The point defect Nᵢ in diamond cubic elemental silicon (charge -1, C2 symmetry, local vibrational mode: the highest of 2, an asymmetric Si-N-Si stretch) was studied in r²SCAN, where its harmonic wavenumber equals 1221 cm-1, its harmonic wavenumber (64-site cell, one k-point) equals 1197 cm-1 and its harmonic wavenumber (¹⁵N in place of ¹⁴N at the defect's N) equals 1188 cm-1. Within HSE06, aluminum and yttrium co-doped monoclinic HfO₂ (P21/c) on 6.25% and 6.25% of cation sites respectively, with 3.12% of O sites vacant for charge compensation (relaxed lattice parameters and positions (zero stress), one Hf₂₈Al₂Y₂O₆₂ SQS, no configurational averaging) (remark: not checked against measurements) is found to have a calculated band gap (counting any defect levels) of 5.41 eV. The reaction Hhfac → C5HF6O2* + H* (by C-H scission; Hhfac = hexafluoroacetylacetone (enol)) on clean Cu(111) surface (in-plane cell area 0.88 nm², pressure of the gas 10 Pa) was studied in transition-state theory on rev-vdW-DF2//r2SCAN+rVV10 (remark: this method missed its lab check on sticking probabilities; with estimated vibrations), where its log10 of the rate constant of the reaction from the adsorbed state in s⁻¹ (250 °C) equals 2.8. The point defect Ir_C in cubic diamond (carbon) (+1 charge state, 1 × 10²⁰ defects per cm³, excluding phonon scattering by free carriers) was studied in PBEsol (partly with r2SCAN force constants) + T-matrix and Boltzmann transport (remark: the same calculation in r2SCAN missed its lab check on dopants that give free carriers; from a small supercell, whose images affect the defect strongly), where its lattice thermal conductivity at 200 K equals 515 W/(m K), its lattice thermal conductivity at 400 K equals 468 W/(m K) and its lattice thermal conductivity at 600 K equals 420 W/(m K). The band of the O-H stretch of weakly hydrogen-bonded OH bonded to two Al (one mode per cell) at the reacting site after the step O-H* + O-HfCl3* → (O)2HfCl2* + HCl (earlier: HfCl4 binds at O-H and loses Cl as HCl) on hydroxylated α-Al₂O₃(0001) surface with 15.3 bridging OH groups per nm² (A_cell = 1.4 nm²) was studied in r2SCAN+rVV10 (remark: such values missed their lab check in r2SCAN+rVV10; the product may have lower forms), where its harmonic wavenumber equals 3608 cm-1 and its harmonic wavenumber with D in place of H equals 2628 cm-1. polar orthorhombic HfO₂ (space group Pca2₁) ((111) film, +1% biaxial strain, single domain, axis 1 = long axis, axis 3 ∥ P (fluorite reference)) was studied in r2SCAN+rVV10 (remark: not checked against measurements), where its piezoelectric constant e33 equals -1.34 C/m², its piezoelectric constant e31 equals -1.89 C/m², its piezoelectric constant e32 equals -1.49 C/m², its piezoelectric constant e15 equals -0.31 C/m² and its piezoelectric constant e24 equals 0.63 C/m². Within r²SCAN, an O atom (bonded to 2 In and 2 Zn; 3.97 Å from the defect) at interstitial H (charge -1; as a hydroxyl; nearest metals Ga at 2.4 Å, In at 2.5 Å, Zn at 2.6 Å, In at 2.7 Å and Zn at 2.7 Å) in a-InGaZnO₄ obtained at a quenching rate of 270 K ps⁻¹ (remark: such values missed their lab check; a learned potential made the glass; it may ionize in a larger cell; metals trap two of the electrons, and in HSE06 such forms are almost never as stable as charge +1; includes a lasting rearrangement of the glass) is found to have a quadrupole coupling C_Q of ¹⁷O of 2.57 MHz and a field-gradient asymmetry η of 0.58. Within r2SCAN+rVV10, antipolar orthorhombic (Pbca) ZrO2 with Ta on 12.5% of the cation sites and N on 6.25% of the anion sites (stress-free, one quasi-random Zr28Ta4O60N4 cell) is found to have an effective coordination number of O of 3.4 and a mean bond length of O of 2.139 Å.